When an O atom (bonded to 3 In and 1 Ga; 2.66 Å from the defect) at interstitial H (charge +1; as a hydroxyl; nearest metals Zn at 2.4 Å, In at 2.6 Å, In at 2.9 Å, In at 3.1 Å and Ga at 3.2 Å) in low-density a-InGaZnO4 (ρ = 5.24 g/cm³) is calculated with LAK on r2SCAN geometries (remark: such values missed their lab check; a learned potential made the glass), the quadrupole coupling C_Q of ¹⁷O is -2.93 MHz.

When an O atom (bonded to 1 In, 1 Ga and 1 Zn at 1.82 to 2.11 Å) in amorphous phase of In-Ga-Zn-O with 2:1:1 cation stoichiometry (defect-free, melt-quenched sample 1) is calculated with r2SCAN (remark: such values missed their lab check; a learned potential made the glass), the quadrupole coupling C_Q of ¹⁷O is 2.20 MHz and the field-gradient asymmetry η is 0.65.

When an O atom (bonded to 1 In, 1 Ga and 1 Zn at 1.80 to 2.12 Å) in amorphous phase of In-Ga-Zn-O with 4:2:3 cation stoichiometry (defect-free, melt-quenched sample 6) is calculated with r2SCAN with semicore states (remark: such values missed their lab check; a learned potential made the glass), the quadrupole coupling C_Q of ¹⁷O is 3.84 MHz.

We ran r2SCAN on an O atom (of a hydroxyl; neighbours Ga at 1.84 Å (which has 4 O), Ga at 1.94 Å (3 O); H at 1.044 Å; 1.04 Å from the defect) at interstitial H (charge -1; as a hydroxyl; nearest metals Ga at 2.5 Å, Ga at 2.6 Å, Ga at 2.6 Å, Ga at 2.7 Å and Ga at 3.0 Å) in Ga2O3 in the amorphous state (remark: such values missed their lab check; a learned potential made the glass; metals trap two of the electrons, and in HSE06 such forms are almost never as stable as charge +1) and found that its quadrupole coupling C_Q of ¹⁷O is 5.97 MHz and its field-gradient asymmetry η is 0.49.

When an O atom (bonded to 2 Ga and 1 Zn; 2.71 Å from the defect) at an O vacancy holding two H (charge +2; as one H on metal and a hydroxyl; the missing O was bonded to 2 Ga and 1 Zn; nearest metals Ga at 1.7 Å, Zn at 1.9 Å, Ga at 2.5 Å, Ga at 3.1 Å and In at 3.5 Å) in amorphous phase of In-Ga-Zn-O with 1:3:2 cation stoichiometry is calculated with LAK on r2SCAN geometries (remark: such values missed their lab check; a learned potential made the glass), the quadrupole coupling C_Q of ¹⁷O is 4.42 MHz.

We ran HSE06 on r2SCAN geometries on an O atom (bonded to 3 In and 1 Ga; 2.69 Å from the defect) at an O vacancy (charge +2; the missing O was bonded to 1 In and 2 Ga; nearest metals Ga at 2.3 Å, Ga at 2.4 Å, In at 2.4 Å, Ga at 3.1 Å and Ga at 3.1 Å) in amorphous In-Ga oxide (In:Ga = 2:1) (remark: such values missed their lab check; a learned potential made the glass; the structure isn't a minimum in HSE06; includes a lasting rearrangement of the glass; the sign means little, as η is near 1) and found that its quadrupole coupling C_Q of ¹⁷O is 3.25 MHz.

We ran LAK on r2SCAN geometries on an O atom (bonded to 3 In and 1 Ga; 2.62 Å from the defect) at an O vacancy (charge 0; the missing O was bonded to 1 In and 2 Ga; nearest metals Ga at 2.0 Å, In at 2.0 Å, Ga at 2.7 Å, Ga at 3.2 Å and In at 3.5 Å) in amorphous In-Ga-O with In:Ga = 3:1 (remark: such values missed their lab check; a learned potential made the glass) and found that its quadrupole coupling C_Q of ¹⁷O is 2.98 MHz.

When an O atom (bonded to 1 Ga and 2 Zn at 1.88 to 2.08 Å) in amorphous phase of In-Ga-Zn-O with 1:1:2 cation stoichiometry (defect-free, melt-quenched sample 4) is calculated with LAK on r2SCAN geometries (remark: such values missed their lab check; a learned potential made the glass), the quadrupole coupling C_Q of ¹⁷O is 4.16 MHz.

We ran LAK on r2SCAN geometries on an O atom (bonded to 3 In and 1 Ga; 3.99 Å from the defect) at an O vacancy (charge 0; the missing O was bonded to 1 In and 2 Ga; nearest metals Ga at 1.7 Å, Ga at 1.7 Å, In at 2.5 Å, In at 2.9 Å and Ga at 3.2 Å) in amorphous In-Ga-O with In:Ga = 1:1 (remark: such values missed their lab check; a learned potential made the glass) and found that its quadrupole coupling C_Q of ¹⁷O is -1.53 MHz.

We ran r2SCAN on an O atom (bonded to 2 In and 2 Zn; 3.27 Å from the defect) at an O vacancy holding two H (charge +2; as one H on metal and a hydroxyl; the missing O was bonded to 1 In, 1 Ga and 2 Zn; nearest metals Zn at 1.8 Å, Zn at 2.0 Å, Ga at 2.2 Å, In at 2.9 Å and Zn at 3.3 Å) in amorphous phase of In-Ga-Zn-O with 2:1:2 cation stoichiometry (remark: such values missed their lab check; a learned potential made the glass) and found that its quadrupole coupling C_Q of ¹⁷O is -2.77 MHz and its field-gradient asymmetry η is 0.54.

When an O atom (bonded to 2 In and 2 Ga; 3.72 Å from the defect) at interstitial H (charge -1; as a hydroxyl; nearest metals Ga at 2.3 Å, Ga at 2.4 Å, In at 2.6 Å, Ga at 2.8 Å and Ga at 3.0 Å) in amorphous In-Ga-O with In:Ga = 1:5 is calculated with r2SCAN (remark: such values missed their lab check; a learned potential made the glass; metals trap two of the electrons, and in HSE06 such forms are almost never as stable as charge +1), the quadrupole coupling C_Q of ¹⁷O is 1.29 MHz and the field-gradient asymmetry η is 0.42.

We ran LAK on r2SCAN geometries on an O atom (bonded to 4 In; 2.71 Å from the defect) at interstitial H (charge -1; as H on metal; nearest metals Zn at 1.7 Å, Zn at 1.8 Å, In at 2.6 Å, In at 2.9 Å and Ga at 3.0 Å) in amorphous phase of In-Ga-Zn-O with 5:1:6 cation stoichiometry (remark: such values missed their lab check; a learned potential made the glass; usually not the lowest form at this charge) and found that its quadrupole coupling C_Q of ¹⁷O is 3.28 MHz.

We ran HSE06 on r2SCAN geometries on an O atom (bonded to 3 In and 1 Zn; 3.84 Å from the defect) at interstitial H (charge +1; as a hydroxyl; nearest metals Zn at 2.5 Å, In at 2.5 Å, In at 2.7 Å, In at 2.7 Å and In at 2.8 Å) in amorphous In-Zn oxide (In:Zn = 1:2) (remark: such values missed their lab check; a learned potential made the glass) and found that its quadrupole coupling C_Q of ¹⁷O is 1.73 MHz.

We ran r2SCAN on an O atom (bonded to 3 In at 2.06 to 2.11 Å) in amorphous phase of In-Ga-Zn-O with 1:2:1 cation stoichiometry (defect-free, melt-quenched sample 1) (remark: such values missed their lab check; a learned potential made the glass) and found that its quadrupole coupling C_Q of ¹⁷O is 5.79 MHz and its field-gradient asymmetry η is 0.05.

We ran HSE06 on r2SCAN geometries on an O atom (bonded to 4 Zn; 2.62 Å from the defect) at interstitial H (charge +1; as a hydroxyl; nearest metals Zn at 2.3 Å, Zn at 2.4 Å, Zn at 2.4 Å, Zn at 2.6 Å and Zn at 2.6 Å) in amorphous In-Zn-O with In:Zn = 1:3 (remark: such values missed their lab check; a learned potential made the glass) and found that its quadrupole coupling C_Q of ¹⁷O is 1.72 MHz.

We ran HSE06 on r2SCAN geometries on an O atom (bonded to 4 Zn; to 3 Zn without the defect; 3.12 Å from the defect) at an O vacancy holding two H (charge +2; as one H on metal and a hydroxyl; the missing O was bonded to 4 Zn; nearest metals Zn at 2.0 Å, Zn at 2.3 Å, Zn at 2.3 Å, Zn at 2.3 Å and Zn at 3.5 Å) in amorphous phase of In-Ga-Zn-O with 1:1:4 cation stoichiometry (remark: such values missed their lab check; a learned potential made the glass) and found that its quadrupole coupling C_Q of ¹⁷O is -4.05 MHz.

We ran HSE06 on r2SCAN geometries on an O atom (bonded to 4 In; 3.00 Å from the defect) at interstitial H (charge -1; as a hydroxyl; nearest metals In at 2.6 Å, In at 2.7 Å, In at 3.0 Å, In at 3.2 Å and In at 3.2 Å) in In2O3 in the amorphous state (remark: such values missed their lab check; a learned potential made the glass; it may ionize in a larger cell; metals trap two of the electrons, and in HSE06 such forms are almost never as stable as charge +1; includes a lasting rearrangement of the glass) and found that its quadrupole coupling C_Q of ¹⁷O is 2.90 MHz.

When an O atom (bonded to 2 In and 2 Zn; 2.93 Å from the defect) at interstitial H (charge +1; as a hydroxyl; nearest metals Zn at 2.2 Å, Zn at 2.4 Å, Zn at 2.5 Å, In at 2.6 Å and In at 2.7 Å) in amorphous In-Zn oxide (In:Zn = 1:1) is calculated with r2SCAN (remark: such values missed their lab check; a learned potential made the glass; includes a lasting rearrangement of the glass), the quadrupole coupling C_Q of ¹⁷O is 2.91 MHz and the field-gradient asymmetry η is 0.40.

We ran LAK on r2SCAN geometries on an O atom (bonded to 1 Ga and 3 Zn; 3.99 Å from the defect) at an O vacancy holding two H (charge +2; as one H on metal and a hydroxyl; the missing O was bonded to 1 In, 1 Ga and 2 Zn; nearest metals Ga at 1.9 Å, Zn at 2.0 Å, Zn at 2.2 Å, In at 3.1 Å and Ga at 3.5 Å) in amorphous phase of In-Ga-Zn-O with 1:3:6 cation stoichiometry (remark: such values missed their lab check; a learned potential made the glass) and found that its quadrupole coupling C_Q of ¹⁷O is 3.04 MHz.